Simulation summary

Calculations on the reaction O-H* + Ru(dmbd)(CO)3 → O-Ru(CO)3(dmbd·H)* (Ru(dmbd)(CO)3 = tricarbonyl(2,3-dimethylbutadiene)ruthenium) at a full inhibitor layer of bis(dimethylamino)dimethylsilane (bound by SiMe2(NMe2)2 + H* → SiC4H12N* + C2H7N; 2.1 per nm²) on amorphous SiO2 film surface with an areal OH density of 4.1/nm² (1.45 nm² supercell, gas pressure 10 Pa) with transition-state theory on r²SCAN+rVV10 (remark: not checked against measurements; one patch of a glass that a learned potential made; the slab has a lower form; with estimated vibrations) yield a log10 of the frequency factor for reaction of the adsorbed molecule in s⁻¹ at 250 °C of 11.1 and a log10 of the rate constant from the adsorbed state in s⁻¹ at 250 °C of -14.7.
Calculations on the reaction Hf(NMe2)4 → Hf(NMe2)3* + NMe2* (Hf(NMe2)4 = tetrakis(dimethylamido)hafnium) at a full inhibitor layer of acetylacetone (enol) (bound by Hacac → C5H7O2* + ½ H2; 2.5 per nm²), less one molecule per cell, on pristine Ru(0001) (1.57 nm² supercell, gas pressure 10 Pa) with transition-state theory on r²SCAN+rVV10 (remark: not checked against measurements; from a constrained structure, not a true saddle; the inhibitors move aside, over an unknown barrier; with estimated vibrations) yield a log10 of the frequency factor for reaction of the adsorbed molecule in s⁻¹ at 250 °C of 8.6 and a log10 of the rate constant from the adsorbed state in s⁻¹ at 250 °C of -5.4.